Computed values

Calculations on a Mn-for-Al substitution (MnAl) in Al3YN4 (Cm) (chemically ordered alloy, 2a site, 4 N neighbors, mean bond length 1.95 Å) with r2SCAN meta-GGA yield a μ_Mn in the PAW sphere at defect charge state q = 0 of 3.65 Bohr magnetons and a μ_Mn in the PAW sphere at defect charge state q = -1 of 4.28 Bohr magnetons.